Simulation summary

cubic perovskite CsCdF3 in Pm-3m by DFT-PBEsol → bulk modulus B 64 GPa [measured: bulk modulus 63.31 GPa (perovskite (cubic), 298 K, adiabatic, ultrasonic pulse)]
ordered PdGe0.25Si0.75 in Pm, monoclinic by MACE-MPA-0 (machine-learned potential) → bulk modulus B 134 GPa
Ni3HgC in Pm-3m by PET-OMat-S (machine-learned potential) → bulk modulus B 190 GPa
Au2PdPt in P2/m, monoclinic by SevenNet-0 (machine-learned potential) → bulk modulus B 165 GPa
Sn4GeSTe4 in R3m, rhombohedral by PET-OMat-S (machine-learned potential) → bulk modulus B 28 GPa
Al3PAsSb in P3m1, trigonal by MACE-MPA-0 (machine-learned potential) → bulk modulus B 72 GPa
Hf3Ti5N8 in P4/mmm by SevenNet-l3i5 (machine-learned potential) → bulk modulus B 269 GPa
Ta3VC4 in Pm-3m by DFT-r2SCAN → bulk modulus B 331 GPa
fluorite-type CrH2 by PET-OMat-S (machine-learned potential) (remark: not the ground state) → bulk modulus B 158 GPa
Al3P2As in P3m1 by GFN1-xTB (tight binding) → bulk modulus B 69 GPa
alpha-Ti by DFT (LDA) → bulk modulus B 128 GPa [measured: bulk modulus 105.1 GPa (isothermal)]
Ga5P2As2Sb in Imm2, orthorhombic by GFN1-xTB (tight binding) → bulk modulus B 61 GPa